Computed values

Compound	Symmetry	System	Functional	Remark	Result
4H-SiC	P63mc	S on C's site next to Si on C's site, 4H polytype, charge +2, C1 symmetry, local vibrational mode: the highest of 3, in a phonon gap	DFT (r2SCAN)	its lab check passed, but had no case like this	Δω_harm (²⁸Si→³⁰Si at defect Si) -10.9 cm-1
hexagonal lanthanum sesquioxide	-	vacancy–Si complex (v_La–Si_La), charge -2, C1 but nearly Cs symmetry, local vibrational mode: the 4th highest of 5	DFT (r2SCAN)	its lab check passed, but had no case like this	Δω_harm (²⁸Si→³⁰Si at defect Si) -4.9 cm-1
hafnium zirconate	Pc	O–Si complex (O_i–Si_Hf), polar orthorhombic phase, Hf and Zr in alternate (001) planes, charge +2, at a 4-fold site of O, C1 symmetry, local vibrational mode: the 4th highest of 5, mainly a stretch of O-Si	DFT (r2SCAN)	its lab check passed, but had no case like this	Δω_harm (²⁸Si→³⁰Si at defect Si) -9.3 cm-1; change in harmonic vibrational frequency on ¹⁸O labelling of one ¹⁶O lying 1.64 Å from the Si of the defect -22.4 cm-1
hexagonal gallium mononitride	-	vacancy–Si complex (v_Ga–Si_Ga), charge 0, C1 symmetry, local vibrational mode: the 6th highest of 7, in a phonon gap	DFT (r2SCAN)	its lab check passed, but had no case like this; the ground state's spin is unsure	Δω_harm (²⁸Si→³⁰Si at defect Si) -6.3 cm-1
zinc-blende GaAs	F-43m	C on As's site next to Ga on As's site, charge +1, Cs symmetry, local vibrational mode: the 3rd highest of 3, mainly a stretch of Ga-C	DFT (r2SCAN)	the structure may be metastable in r2SCAN; the ground state's spin is unsure	Δω_harm (¹²C→¹³C at defect C) -19.9 cm-1
monoclinic ZrO2	P21/c	N on O's site next to Si on Zr's site, charge +2, at a 3-fold site of O, C1 symmetry, local vibrational mode: the only one, mainly a stretch of O-N	DFT (r2SCAN)	its lab check passed, but had no case like this	ν_harm(¹⁵N) − ν_harm(¹⁴N) for isotopic substitution of the defect N -17.6 cm-1; change in harmonic vibrational frequency on ¹⁸O labelling of one ¹⁶O lying 1.37 Å from the N of the defect -28.5 cm-1